Simulation summary

rhombohedral Fe₃Si₂ [R3̄m]
functional: GGA-PBEsol
a-axis lattice constant: 4.835 Å
lattice parameter c: 17.93 Å
ρ_calc: 6.142 g/cm³
mean NN distance: 2.371 Å

tetragonal InGa₆P₇ [I4̄m2], biaxially strained by +1% in the (110) plane
functional: GGA-PBEsol
remark: doubtful
m_e*: 0.32 m0

tetragonal NbMoPt₆ [P4/mmm]
functional: MACE-MPA-0 (machine-learned potential)
remark: without LO-TO splitting
top zone-centre optical mode: 190 cm^-1

rock-salt cadmium telluride [Fm3̄m], biaxially strained by -1.5% in the (110) plane
functional: HSE06
average DOS within approximately ±0.2 eV of the Fermi level: 0.311 states/eV per atom
average v_F: 5.316 10⁵ m/s
strain energy: 3.997 meV per atom
mean biaxial stress (tension positive): -1.372 GPa

CrPt9Cu2 [P4/mmm]
functional: MS1
magnetic moment: 0.24 μB/atom

rhombohedral MgSc₄Ag₂Zn [R3̄m]
functional: r²SCAN
a-axis lattice constant: 4.857 Å
lattice parameter c: 23.82 Å
ρ_calc: 4.968 g/cm³
mean NN distance: 2.886 Å

hexagonal TaWN₂ [P6̄m2], biaxially strained by -2.4% in the (0001) plane
functional: r²SCAN
atomic volume: 10.2 A^3/atom

cubic NaLuCo₄O₈ [F4̄3m]
functional: r²SCAN
ρ_calc: 6.448 g/cm³
mean NN distance: 1.946 Å
a-axis lattice constant: 8.333 Å
mean distance d_avg of the 4 nearest atoms from the Lu site: 2.071 Å

rhombohedral Ti₃IrNi₃Si₅ [R3m]
functional: TM
average DOS within approximately ±0.4 eV of the Fermi level: 0.487 states/eV per atom

scheelite-type CaMoO4 [I41/a], +2.25% shear strain between [110] and [001]
functional: vdW-DF2
directionally averaged hole effective mass (harmonic mean): 2.359 m0
strain energy: 0.752 meV per atom
shear component of the stress tensor: 0.768 GPa

LiAgCuTaTe4 [P222]
functional: HSE06
theoretical bandgap energy: 1.65 eV

L12 titanium trialuminide [Pm3̄m]
functional: revTPSS
atomic volume: 15.4 A^3/atom

tetragonal BaCdAsF [P4/nmm]
functional: GW (G0W0@HSE06)
theoretical bandgap energy: 1.95 eV

orthorhombic H₅NCl₂ [Imm2]
functional: HLE17
theoretical smallest direct gap: 6.821 eV

orthorhombic Nb₆Co₅Cu [Immm]
functional: BEEF-vdW
magnetic moment: 0.72 μB/atom

monoclinic GdY₃Ga₄O₁₂ [Pm]
functional: SevenNet-0 (machine-learned potential)
heat of formation: -2.73 eV per atom

MnNi6Zn [P-6m2]
functional: PET-OMat-S (machine-learned potential)
atomic volume: 11.3 A^3/atom

orthorhombic Ba₂RhPdSn₄ [Amm2], biaxially strained by -3% in the (100) plane
functional: SevenNet-0 (machine-learned potential)
remark: doubtful: it relaxed to a cell whose proportions differ from the given one's by over 8%
strain energy: 6.237 meV per atom
mean biaxial stress (tension positive): -1.235 GPa

monoclinic Si₂CO₆ [C2], biaxially strained by +1.5% in the (001) plane
functional: r2SCAN+D3(BJ)
strain energy: 1.997 meV per atom
mean biaxial stress (tension positive): 2.533 GPa

rhombohedral CaIn₂GeCl₆ [R3]
functional: AM05
m_e*: 1.01 m0

orthorhombic MgZr₄N₅ [Immm], biaxially strained by -1.5% in the (001) plane
functional: r2SCAN+SOC
average DOS within approximately ±0.2 eV of the Fermi level: 0.234 states/eV per atom
strain energy: 8.913 meV per atom
mean biaxial stress (tension positive): -8.225 GPa

MgZn2O3 [I-4m2], +1% biaxial strain in the (110) plane
functional: PET-OMat-S (machine-learned potential)
atomic volume: 12.4 A^3/atom

trigonal Zr₂PtS₆ [P3̄1m]
functional: LDA
median photon energy hν for optical transitions: 2.979 eV

tetragonal V₂Mn₄GeSi [P4/mmm]
functional: HSE06
average DOS within approximately ±0.2 eV of the Fermi level: 0.583 states/eV per atom
Voigt–Reuss–Hill shear modulus: 125.7 GPa
isotropic Young's modulus in the Voigt–Reuss–Hill (VRH) scheme: 325.2 GPa
c11: 434.9 GPa
c12: 165.0 GPa
c13: 175.8 GPa